Calculations on BiFeVO5 [P-1] with r²SCAN+U yield an atomic volume of 13.8 Å³ per atom.
With r2SCAN meta-GGA, we obtain for RhPt4 [R-3m] a 11 component of the elastic stiffness tensor in Voigt notation of 398 GPa, a 12 component of the elastic stiffness tensor in Voigt notation of 210 GPa, a 13 component of the elastic stiffness tensor in Voigt notation of 184 GPa, a 33 component of the elastic stiffness tensor in Voigt notation of 376 GPa, a 44 component of the elastic stiffness tensor in Voigt notation of 59.5 GPa and a 14 component of the elastic stiffness tensor in Voigt notation of -15.3 GPa.
With r²SCAN shifted to the HSE06 gap, we obtain for SrSmAlO₄ [No. 107] an ordinary-ray index of refraction at a wavelength of 589 nm of 1.94 and an index of refraction along c at a wavelength of 589 nm of 1.97.
With r²SCAN+rVV10, we obtain for Na₂UPuSe₄ [No. 10] a formation energy per atom of -1.67 eV per atom.
Calculations on Ruddlesden–Popper K₂SrTa₂O₇ with r2SCAN meta-GGA yield an electron eff. mass (ab plane) of 0.31 m_e.
With r2SCAN meta-GGA, we obtain for YSc₂RhAl₃Si₂ [No. 38] a per-atom electron population of the occupied Y(4d) states of 2.3, an occupied Y 4d band centre relative to E_F of -2.85 eV, a per-atom electron population of the occupied Sc(3d) states of 1.8, an occupied Sc 3d band centre relative to E_F of -2.27 eV, a per-atom electron population of the occupied Rh(4d) states of 8.4 and an occupied Rh 4d band centre relative to E_F of -3.13 eV.
With r2SCAN meta-GGA, we obtain for TlCr3S5 [C2/m] a per-atom electron population of the occupied Tl(6s) states of 1.8, a Tl 6s-band center vs. VBM (occupied states) of -4.95 eV, a per-atom electron population of the occupied Tl(6p) states of 0.9, a per-atom electron population of the occupied Cr(3d) states of 4.7, a Cr 3d-band center vs. VBM (occupied states) of -2.55 eV and a per-atom electron population of the occupied S(3p) states of 4.7.
Calculations on FeAl₂B₂ [No. 127] with r2SCAN meta-GGA yield a maximum ρλ over the transport axes of 18.3 ×10⁻¹⁶ Ω m².
Calculations on SrAgBrCl₂ [No. 11] with HSE06 hybrid DFT yield a theoretical band gap of 4.24 eV.
Calculations on YAu8In2 [C2/m] with r2SCAN meta-GGA yield a per-atom electron population of the occupied Y(4d) states of 2.1, an occupied Y 4d band centre relative to E_F of -3.19 eV, a per-atom electron population of the occupied Au(5d) states of 9.7, an occupied Au 5d band centre relative to E_F of -4.65 eV, a per-atom electron population of the occupied In(5s) states of 1.4 and an occupied In 5s band centre relative to E_F of -5.89 eV.
Calculations on CaLaAuSn [No. 216] with r2SCAN meta-GGA yield a Drude plasma frequency of 1.23 eV, a Fermi-surface rms average of v_F of 3.50 ×10⁵ m/s and a λ × ρ_0 of 123 ×10⁻¹⁶ Ω m².
Calculations on Sc₃MoO₇ [No. 20] with r²SCAN+U yield an effective DOS N_v (T = 300 K) of 3.4e+19 cm^-3, a splitting between the top valence band and the next same-spin band of 0.24 eV and an absolute energy difference between the majority- and minority-spin VBMs of 1.06 eV.